Computed values

According to r2SCAN+D3(BJ)-ATM, IrN2 (P21/c) (+1.2% biaxial strain in the (010) plane) has an energy relative to the unstrained cell of 7.441 meV/atom and a mean in-plane stress, positive in tension of 10.61 GPa. According to BEEF-vdW, 2H-tin(IV) sulfide (+0.8% biaxial strain parallel to (101̄0)) has an energy relative to the unstrained cell of 0.560 meV/atom and a mean in-plane stress, positive in tension of 0.482 GPa. According to SCAN+rVV10, SnSi₆C (P4̄2m) (-1.2% biaxial strain parallel to (001)) has an energy relative to the unstrained cell of 3.203 meV/atom and a mean in-plane stress, positive in tension of -2.344 GPa. At the HSE12s level, CdHg4SeTe4 (R3m) (+3% biaxial strain in the (11-20) plane) shows an energy relative to the unstrained cell of 13.64 meV/atom and a mean in-plane stress, positive in tension of 2.128 GPa.